La5SrTe6 [C2/m, No. 12] | r2SCAN+rVV10 | Sr 4d PDOS at EF (states/eV/Sr atom): 0.32 | La 5d PDOS at EF (states/eV/La atom): 0.95 | La 4f PDOS at EF (states/eV/La atom): 0.21 | Te 5s PDOS at EF (states/eV/Te atom): 0.004 | Te 5p PDOS at EF (states/eV/Te atom): 0.064
Au6Pd2Ti [C2/m, No. 12] | r2SCAN | Ti 3d PDOS at EF (states/eV/Ti atom): 1.57 | Pd 4d PDOS at EF (states/eV/Pd atom): 0.23 | Au 5d PDOS at EF (states/eV/Au atom): 0.095
Sr2YGeSe5 [Cmc21] | r2SCAN+rVV10 | formation energy from the elements: -1.7 eV/atom
ThCu2Ba2Te5 [C2/m, No. 12] | r2SCAN+rVV10 | principal EFG component Vzz at the Ba site: 4.87 ×10²¹ V/m² | Ba-site field-gradient asymmetry parameter: 0.17 | absolute value of eQV_zz/h at the barium nucleus: 27.8 MHz | highest-frequency Ba NQR line: 14.0 MHz | principal EFG component Vzz at the Cu site: 1.02 ×10²¹ V/m² | Cu-site field-gradient asymmetry parameter: 0.40